DFT results

Compound  Symmetry  Case  Method  dNN(Nb–Se) at q = +1 [Å]  Displacement of Nb from the lattice site in charge state +1 [Å]  dNN(Nb–Se) at q = 0 [Å]  Displacement of Nb from the lattice site in charge state 0 [Å]  dNN(Nb–Se) at q = -2 [Å]  Displacement of Nb from the lattice site in charge state -2 [Å]
cristobalite-like germanium diselenide  I4̄2d  Nb-on-Ge substitution (Nb_Ge)  r2SCAN+rVV10  2.43  0.03  2.45  0.01  2.48  0.32